When one Fe atom on free-standing pristine monolayer GaSe is calculated with HSE06+rVV10 on r2SCAN+rVV10 geometries (remark: not checked against measurements; a trap on the path costs more to leave), the through-sheet diffusion barrier from where the atom lands is 0.06 eV.
We ran HSE06+rVV10 on r2SCAN+rVV10 geometries on one W atom on free-standing monolayer h-BN with a four-atom hole (one N and its three neighbours) (remark: not checked against measurements; leaving the opening costs more) and found that its through-sheet diffusion barrier from where the atom lands is 0.07 eV.
We ran r2SCAN+rVV10 on one Li atom on free-standing monolayer 1H-MoSe2 with a vacancy of one Mo and three of its Se neighbours (cut from the upper face) (remark: not checked against measurements; leaving the opening costs more) and found that its penetration barrier from above, relative to the landing site is 0.26 eV and its through-sheet diffusion barrier from below, starting at the landing site is 0.16 eV.
We ran rev-vdW-DF2 on one Sn atom on free-standing monolayer 1H-NbS2 with two S vacancies, one in each face and as close as they can be (remark: not checked against measurements) and found that its through-sheet diffusion barrier from where the atom lands is 2.03 eV.
When one Sc atom on freestanding graphene with a single C vacancy surrounded by 3 substitutional N atoms in place of its rim atoms is calculated with rev-vdW-DF2 on r2SCAN+rVV10 geometries (remark: not checked against measurements; the saddle is unconfirmed; an electronic state is unsure; leaving the opening costs more), the through-sheet diffusion barrier from where the atom lands is 2.31 eV.
When single Cu atom on free-standing ML 1H-WS2 with one empty S column is calculated with rev-vdW-DF2 on r2SCAN+rVV10 geometries (remark: not checked against measurements), the through-sheet diffusion barrier from where the atom lands is 3.53 eV.
We ran RPBE on r2SCAN+rVV10 geometries on one Mn atom adsorbed on 2% biaxially tensile-strained free-standing monolayer h-BN with a single B vacancy (remark: not checked against measurements) and found that its through-sheet diffusion barrier from where the atom lands is 0.56 eV.
When one Cr atom on free-standing monolayer 1H-MoSe2 with two Se vacancies, one in each face and as close as they can be is calculated with r2SCAN+rVV10 (remark: not checked against measurements; assumes that the spin changes freely), the through-sheet diffusion barrier from where the atom lands is 2.39 eV.
We ran rev-vdW-DF2 on r2SCAN+rVV10 geometries on Pt single atom on free-standing 1L h-BN with a four-atom vacancy cluster (one N plus three neighbours) terminated by 6 H, one per rim atom (remark: not checked against measurements) and found that its through-sheet diffusion barrier from where the atom lands is 1.07 eV.
We ran rev-vdW-DF2 on r2SCAN+rVV10 geometries on one Cu atom on free-standing pristine monolayer 1T-HfSe2 (remark: not checked against measurements; may not be converged) and found that its through-sheet diffusion barrier from where the atom lands is 1.80 eV.
We ran HSE06+rVV10 on r2SCAN+rVV10 geometries on one K atom on free-standing monolayer 1T-HfS2 with two S vacancies, one in each face and as close as they can be (remark: not checked against measurements) and found that its through-sheet diffusion barrier from where the atom lands is 2.99 eV.
When one Rh atom adsorbed on 4% biaxially tensile-strained free-standing monolayer h-BN with a single B vacancy is calculated with HSE06+rVV10 on r2SCAN+rVV10 geometries (remark: not checked against measurements; leaving the opening costs more), the through-sheet diffusion barrier from where the atom lands is 1.57 eV.
When one Cu atom on free-standing monolayer 1T-SnS2 with one S vacancy in the upper face is calculated with HSE06+rVV10 on r2SCAN+rVV10 geometries (remark: not checked against measurements), the penetration barrier from above, relative to the landing site is 1.10 eV and the through-sheet diffusion barrier from below, starting at the landing site is 1.69 eV.
When one Cu atom adsorbed on 6% biaxially tensile-strained free-standing monolayer h-BN with a single B vacancy is calculated with HSE06+rVV10 on r2SCAN+rVV10 geometries (remark: not checked against measurements; leaving the opening costs more), the through-sheet diffusion barrier from where the atom lands is 0.19 eV.
When single Fe atom on freestanding 1T-ZrS2 monolayer with one S vacancy in the top S layer is calculated with HSE06+rVV10 on r2SCAN+rVV10 geometries (remark: not checked against measurements), the penetration barrier from above, relative to the landing site is 1.62 eV and the through-sheet diffusion barrier from below, starting at the landing site is 1.90 eV.
We ran HSE06+rVV10 on r2SCAN+rVV10 geometries on one Cu atom on free-standing graphene with a six-atom hole (one ring) whose 6 rim atoms each carry one H (remark: not checked against measurements; the top is a crossing of two electronic states) and found that its through-sheet diffusion barrier from where the atom lands is 1.15 eV.